Computed values

formula & space group & system & theory & remark & result \\
\hline
SnO & - & 2D form & HSE & - & calculated band gap 3.33 eV \\
LiFeRhF6 & P42nm & - & PBE+U & - & net magnetic moment μ 0.44 Bohr magnetons per atom \\
MoV3O8 & C2/m & - & MS2 & doubtful: it includes the strain energy of another functional's geometry & formation energy -2.42 eV atom⁻¹ \\
V$_4$CN$_3$ & P3m1 & - & r²SCAN & - & cell volume per atom 10.8 Å3/atom \\